Computed values

Q: What does DFT-r2SCAN give for a F_O center in AgCu2O4 (C2/c) (site fraction 1/16)?
A: The substitution energy is -1.43 eV.

Q: What does PET-OMAD-S (machine-learned potential) give for a Bi_Te center (site 2 of 2) in Ge6SSe3Te2 (P3m1) (site fraction 1/6)?
A: The substitution energy is 0.89 eV.

Task: estimate the optB88-vdW result for a Si_Ge center (site 4 of 4) in ZrMn6GaGe5 (P-6m2) (site fraction 1/15) (remark: doubtful: it includes the strain energy of another functional's geometry).
Answer: substitution energy -0.07 eV

Q: What does DFT-PBEsol give for a Pb_Ag center in Ag2HgSnSe2Te2 (C2) (site fraction 1/8)?
A: The substitution energy is 0.14 eV.

Task: estimate the DFT-HSE06 result for a Na_Zn center in wurtzite zinc sulfide (P6_3mc) (site fraction 1/18) (remark: doubtful: it includes the strain energy of another functional's geometry).
Answer: substitution energy 2.00 eV

Q: What does PET-OMat-S (machine-learned potential) give for a Si_P center in Al7PAs6 (Cm) (site fraction 1/5)?
A: The substitution energy is 1.95 eV.

Q: What does PET-OMAD-S (machine-learned potential) give for Zr substituting for Sc in LaScTiIr2 (I-4m2) (1 in 5)?
A: The substitution energy is 0.13 eV.

Q: What does optB88-vdW give for a Ti_Zr center in Hf3Zr3In (P6_3/m) (site fraction 1/12) (remark: doubtful: it includes the strain energy of another functional's geometry)?
A: The substitution energy is 0.26 eV.